Calculated properties

Calculations on B_i migration in gold dialuminide (space group Fm-3m) (at the rate-limiting saddle point for three-dimensional migration, B adjacent to 6 Al and 2 Au, while at equilibrium B replaces one Au and pushes it off its site) with DFT (r2SCAN) yield a shortest B-Al distance of 2.17 Å, a shortest B-Au distance of 2.40 Å, a distance of B from the nearest ideal Al site of 1.92 Å and a length of B's hop of 2.26 Å.